| Compound | Symmetry | System | Theory | Result |
|---|---|---|---|---|
| tetragonal YTh | P4/mmm | - | r²SCAN | electronic density of states near the Fermi level (within about 0.4 eV) 1.318 states/eV per atom; VRH Young's modulus 74.21 GPa |
| trigonal Hf₂TaS₅Se | P3m1 | - | PBE | electronic density of states near the Fermi level (within about 0.4 eV) 0.239 states/eV per atom |
| rock-salt SnP | Fm-3m | Zn substituting for Sn, 1 in 16 | PBEsol | electronic density of states near the Fermi level (within about 0.4 eV) 0.301 states/eV per atom |
| δ-MoN | P63mc | O substituting for N (site 2 of 2), 4.17% O | PBEsol | electronic density of states near the Fermi level (within about 0.4 eV) 0.391 states/eV per atom |
| IrTe2 | C2/m | - | r2SCAN+rVV10 | electronic density of states near the Fermi level (within about 0.4 eV) 0.234 states/eV per atom |
| hcp zinc metal | P6₃/mmc | - | MS2 | electronic density of states near the Fermi level (within about 0.4 eV) 0.203 states/eV per atom |
| rhombohedral NbVCO | R3m | - | revTPSS | electronic density of states near the Fermi level (within about 0.4 eV) 0.467 states/eV per atom |
| hexagonal tantalum(IV) carbide (TaC) | P6₃mc | neutral interstitial Ta, calculated in a cell of 32 atoms | PBEsol | electronic density of states near the Fermi level (within about 0.4 eV) 0.397 states/eV per atom |